Within r2SCAN+rVV10, the reaction Si-H + CH3OH → Si-OCH3 + H2 of one molecule with one Si-H bond in hydrogenated amorphous silicon nitride (SiN:H) with 20% H (modelled as Si44N62H26) (at one 1.47 Å bond picked for a low transition state, with the attacked Si bonded to 1 H and 3 N, and the leaving H to 1 Si, with the molecule beside it, before it reacts) (remark: the glass is a bond-switching model) is found to have a Si–H distance for the scissile bond (attacked to departing atom) of 1.47 Å, an internuclear distance r between the attacked silicon and the oxygen of the attacking molecule of 4.89 Å, a r(O_mol···H_transferred) of 0.98 Å and a H–H distance between the leaving and transferred atoms of 3.91 Å.